Computed values

We ran rev-vdW-DF2 on adsorbed Al(CH3)2ClI on θ-CuAl2(101) with mixed Al/Cu termination and found that its net adsorbate charge (Bader partitioning of the electron density) is -0.76 e, its adsorbate-induced work function change, one adsorbate per 1.41 nm² is -0.23 eV and its upper end of the adsorbate's harmonic vibrational spectrum is 3017 cm⁻¹.
We ran DFT (PBEsol) on NiSi2 (fluorite, C1), Σ11 (113)[1-10] symmetric tilt GB, Ti on Ni site (Γ = 1/0.72 atoms/nm²) (remark: not checked against measurements; the cut leaves faces that lie above the crystal's plain ones) and found that its change in Griffith work of interfacial separation per solute atom (Rice-Wang, negative if embrittling), solute at the energetically preferred site on either fracture surface is -0.48 eV.